Calculated properties

Crystal	Symmetry	Method	Result
Ca1 Ga1 Ge1 Zn2	#44	DFT (r2SCAN)	interband ε2 at 0.5 eV 27; interband ε2 at 0.75 eV 17; interband ε2 at 1 eV 11; interband ε2 at 1.25 eV 12; interband ε2 at 1.5 eV 20; interband ε2 at 2 eV 22
Cd1 Cs1 F7 Hf1	#63	DFT (r2SCAN)	ΔHf -3.5 eV atom⁻¹